Computed values

HSE12s gives Y3CuSnS7 [P63] (+1% biaxial strain in the (0001) plane) a calculated band gap of 2.7 eV.

PBEsol+DMFT predicts that Ni4Zn3Al [I4/mmm] has a calculated band gap of 0.0 eV.

When unstrained ZnS (2H, P63mc) is measured, the band gap is 3.91 eV (2 K, gap at Gamma). DFT-PBEsol gives wurtzite ZnS [P63mc, no. 186] (ε = -4.5% along [1-100], all other strain components zero) a calculated band gap of 2.2 eV.

DFT-HSE06 gives ordered Sr0.5Ca0.5Ir2Ge2 [Cmmm, no. 65] a calculated band gap of 0.0 eV.